Formula & Space group & Case & Functional & Remark & Result \\
\hline
gaseous VCp(OH)⁻ & - & quintet, anion of: (cyclopentadienyl)(hydroxo)vanadium & ωB97X-D3(BJ) & the ion is at best metastable & Hirshfeld atomic charge of V -0.19 e; Hirshfeld fragment charge of Cp -0.42 e; charge on the hydroxy group from Hirshfeld population analysis -0.39 e; unpaired spin population on vanadium from Hirshfeld analysis 3.55; Hirshfeld spin population ρ$_s$(Cp) 0.34; Hirshfeld spin population on the hydroxo ligand 0.10 \\
Cd-doped wurtzite ZnO with Cd on 8.33% of cation sites & - & (0001)-oriented film at +3% epitaxial strain, biaxial, one Zn$_{44}$Cd$_4$O$_{48}$ special quasirandom structure, uniform switching through the hexagonal layered (h-BN-type) phase & HSE06 on r2SCAN+rVV10 geometries & - & calculated band gap (at the transition state) 2.63 eV \\
a-InGaO (In:Ga = 2:1) & - & O atom (bonded to 4 In; 3.08 Å from the defect) at an O vacancy holding one H (charge -1; as H on metal; the missing O was bonded to 2 In and 1 Ga; nearest metals Ga at 1.8 Å, In at 2.0 Å, In at 2.4 Å, In at 3.4 Å and In at 3.5 Å) & LAK on r2SCAN geometries & such values missed their lab check; a learned potential made the glass; it may ionize in a larger cell; metals trap two of the electrons, and in HSE06 such forms are almost never as stable as charge +1; includes a lasting rearrangement of the glass & ¹⁷O C_Q 1.88 MHz \\
amorphous SiO2 of low density & - & one NO molecule & PBE0-D3(BJ) on r2SCAN+rVV10 geometries & not checked against measurements; the glass is a bond-switching model; the search can miss sites where the gas takes an electron or reacts & solution energy at the most stable site (relative to the free gas, negative if bound, median of 5 cells) -0.26 eV \\
a-GaZnO (Ga:Zn = 2:1) & - & Zn atom (bonded to 4 O; 3.82 Å from the defect) at interstitial H (charge -1; as H on metal; nearest metals Ga at 1.6 Å, Ga at 2.0 Å, Ga at 2.5 Å, Ga at 3.1 Å and Zn at 3.4 Å) & r2SCAN & not checked against measurements; a learned potential made the glass; usually not the lowest form at this charge; without the cell's charged background, about 0.2 eV higher per unit of positive charge; with the core hole its sign may differ & Zn 1s binding energy shift in the initial-state approximation, relative to the Zn mean in the pristine film -0.18 eV; defect-induced initial-state shift in the Zn 1s binding energy of the same atom -0.08 eV \\
BN & F-43m & nearest-neighbor O$_{\mathrm{N}}$–V$_{\mathrm{B}}$ pair, defect charge 0, total spin 1, approximate point group C3v & DD-PBE0 on HSE06 geometries & such values missed their lab check; not corrected for spin contamination & ZFS parameter D (spin-spin only) 3818 MHz; magnitude of the zero-field splitting parameter E (spin-spin contribution only) 0.00 MHz \\
intermediate of the gas-phase ligand exchange AlH(CH3)2 + Al(N(CH3)2)3 → AlH(N(CH3)2)(CH3) + Al(N(CH3)2)2(CH3) & - & singlet state, after bond formation but before bond cleavage & ωB97X-D3(BJ) & - & scissile Al–C bond distance 2.14 Å; Mayer bond order of the Al–C bond broken in the reaction 0.56; scissile Al–N bond distance 1.95 Å; Mayer bond order of the Al–N bond broken in the reaction 0.65; aluminum–nitrogen distance for the bond that the reaction forms 1.94 Å; bond order (Mayer) of the Al–N bond formed on going from reactants to products 0.62 \\
the reaction SiHCl3* → SiCl3* + H* on Si-terminated Mo3Si(110) precovered with 8.9 Cl per nm² & - & 1.35 nm² cell & optB88-vdW//rev-vdW-DF2 & the same calculation in rev-vdW-DF2 missed its lab check on clean surfaces' barriers; the layer rearranges into a higher form than its reference, and a lower one may exist; DFT didn't follow the whole path & E$_{TS}$ − E$_{IS}$, with the adsorbed reactant as initial state 2.83 eV; transition-state energy referenced to the vapour-phase reactant 2.44 eV \\